DFT results

According to DFT-PBE, Pd3Pt3GeSi2 (P-6, hexagonal) (keeping the Pd3Ni3GeSi2 lattice) has a mean nearest-neighbor separation of 2.384 Å and an average nearest-neighbor distance at the 4-coordinate Pt site of 2.364 Å.